With r2SCAN, we obtain for Ir8Fe (I4/mmm) a density of states within about 0.2 eV of the Fermi level of 0.887 states/eV per atom, a spin polarisation near the Fermi level of 13.43 %, a shear modulus (Hill average) of 204.7 GPa, a Young's modulus (Hill average) of 512.0 GPa, an elastic constant C11 of 641.0 GPa and an elastic constant C12 of 150.5 GPa.